DFT results

wolfram [Im-3m, cubic], vacancy-mediated La diffusion, on W's site, paired with a vacancy of W by RPBE on r2SCAN geometries (remark: not checked against measurements; may not be converged with the cell's size) → Eb(solute–vacancy), with Eb > 0 for attraction 1.61 eV
CuAu-ordered GaAlAs2, Re_Al, an ordered alloy by DD-RSH-CAM → ZPL energy for electron capture by the +1 charge state 1.44 eV, Franck–Condon shift for electron capture at charge +1 0.08 eV, PL band maximum ħω_max for radiative capture of a CBM electron in charge state +1 1.36 eV, free-to-bound emission linewidth at 300 K (electron capture in charge state +1) 0.15 eV
otherwise H-covered Si(110), band of the Si-H stretch of SiH bonded to three Si (2 modes per cell) at the reacting site after the step Ga(CH3)3(g) → Ga(CH3)2* + CH3* (at two bonded surface atoms (bare Si and bare Si)), 1.3 nm² cell by rev-vdW-DF2 (remark: not checked against measurements; the product may have lower forms) → infrared band strength per cell for out-of-plane polarisation 20 km/mol
(0001)-oriented wurtzite Al0.67Sc0.33N between shorted (111)-oriented platinum electrodes, 8 cation planes thick, ordered alloy with zigzag chains of the rarer cation, fcc Pt strained to fit the film, abrupt single-domain model, with W in place of the metal of the electrode's first plane at its top interface, polarized toward the top interface by TASK on r2SCAN+rVV10 geometries (remark: not checked against measurements; an electrode reconstructed) → normal component of the electric field within the film (negative if directed against the polarisation) -2.1 MV/cm
gas-phase reaction WBr3Cl2 + HCl → WBr2Cl3 + HBr by PW6B95-D3(BJ)//ωB97X-D3(BJ) (remark: the same calculation in ωB97M-V missed its lab check on transition metals' reaction enthalpies; strong spin-orbit coupling is left out) → ΔHr(T = 298 K) 3.9 kJ/mol
Ge(001) surface with a 2×1 surface unit cell and Cl termination, reaction P(SiH3)3(g) + Cl* → P(SiH3)2* + SiH3Cl(g) (exchange with a surface group; the two bonds swap partners) at a surface Ge atom, 2.56 nm² cell by HSE06-D3(BJ)//r2SCAN+rVV10 (remark: not checked against measurements; includes a rearrangement after desorption) → overall reaction barrier, maximum energy rise from any state to a subsequent state, including product desorption 0.49 eV
amorphous InGaO_x (In/Ga = 1/5), O atom (bonded to 1 In and 2 Ga; 3.06 Å from the defect) at an O vacancy (charge 0; the missing O was bonded to 3 Ga; nearest metals Ga at 1.9 Å, Ga at 2.2 Å, Ga at 2.4 Å, Ga at 2.6 Å and Ga at 3.9 Å) by LAK on r2SCAN geometries (remark: such values missed their lab check; a learned potential made the glass; the sign means little, as η is near 1) → ¹⁷O quadrupole coupling constant (C_Q) -4.60 MHz
monoclinic zirconium(IV) oxide, N_O, on the O site with 3 Zr neighbours at a mean 2.09 Å, net spin 1 μB at charge +2 and 0 μB at charge +1, in a metastable form at charge +2 by HSE (remark: one charge is never the lowest (negative U); such energies were too low in their lab check) → Eem for electron capture at q = +2 (vertical, if radiative) 2.29 eV, vertical photoionisation energy for electron release from charge state +1 4.90 eV
amorphous In-Ga-Zn oxide (In:Ga:Zn = 1:4:1), Ga atom (bonded to 4 O; 3.87 Å from the defect) at an O vacancy holding two H (charge +2; as one H on metal and a hydroxyl; the missing O was bonded to 2 Ga and 1 Zn; nearest metals Ga at 1.9 Å, Ga at 2.2 Å, Zn at 2.6 Å, Ga at 3.0 Å and Ga at 3.6 Å) by HSE06 on r2SCAN geometries (remark: such values missed their lab check; a learned potential made the glass) → C_Q (e²qQ/h) of ⁷¹Ga -19.7 MHz
ruthenium monosilicide [Pm-3m, cubic], under a constant hydrostatic tension of 2 GPa, in tension along [100], other stresses relaxed, stress and strain counted from the hydrostatic state by r²SCAN → true stress σ at a tensile strain of 1% 4.53 GPa, true stress σ at a tensile strain of 2.5% 10.8 GPa, true stress σ at a tensile strain of 5% 20.0 GPa, true stress σ at a tensile strain of 7.5% 26.2 GPa
clean Ru(0001), band of the Ru-C stretch of C bonded to O and Ru (one mode per cell) at the reacting site after the step CoCp(CO)2 → Co(C5H5)(CO)* + CO*, 1.0 nm² cell by GGA-PBEsol (remark: such values missed their lab check in r2SCAN+rVV10; the product may have lower forms) → harmonic normal-mode frequency 503 cm⁻¹
O vacancy near the interface in HfO2/SiO2/Si(110), 1.2 Å into the amorphous SiO2 from interface 1, the upper (110) face of Si against SiO2, at a site bonded to 2 Si by HSE (remark: one site in one model; the defect moves or rebonds away from this site) → net spin moment, q = 0 0.00 Bohr magnetons, minimum Si–Si distance across the vacancy (q = 0) 2.35 angstrom
unfunctionalized (0001) face of hexagonal La2O3, O atom (in C5H7O2; bonded to C, and to 2 La of the surface) of reacted acetylacetone (enol) (split into C5H7O2 (on La) and H (on O)), coverage 0.83 per nm² by r2SCAN ΔSCF on r2SCAN+rVV10 geometries (remark: its lab check passed, but had no case like this; the substrate's O line converged slowly; other products may be lower) → O 1s CLS in the initial-state approximation, relative to the substrate peak 2.00 eV
three-coordinated Ge defect (2 × Ge, 1 × O neighbors) near the interface of Ge(001) with Al2O3, 0.3 Å into the Ge from interface 2, the lower (001) face of Ge against Al2O3, total charge 0, reaction: Ge-H + HF → Ge-F + H2 by r2SCAN+rVV10 (remark: one path at one site in one model; not checked against measurements) → transition-state energy relative to the isolated neutral passivated site and gas-phase HF 1.21 eV, total-energy change from separated reactants to separated products -0.14 eV
HfO2 [Pca21], F on O's site next to Ti on Hf's site, charge +2, spin 1/2, on the O site with 3 Hf at a mean 2.10 Å, about C1 symmetry, nucleus: Hf with 7 O at 2.02 to 2.33 Å, 2.33 Å from the atom with the most spin by PBEsol on HSE06 geometries (remark: hardly checked against measurements for such a metal; the electron may be partly the host's own; the isotropic part lacks core polarization) → ¹⁷⁷Hf Fermi contact hyperfine interaction -6.03 MHz, ¹⁷⁷Hf dipolar HFC A_dip (A∥ = A_iso + 2A_dip) 0.50 MHz
bare (010) surface of β-Ga2O3 in a reconstructed form, recoil ejection of Ga from the surface, kick along the outward normal to the Ga atom, which has 4 Ga-O bonds to the surface and lies 0.29 Å below the highest atom, 1.37 nm² cell at 0 K by PBEsol on r2SCAN geometries (remark: not checked against measurements) → frozen-geometry removal energy E_rem of neutral Ga 11.76 eV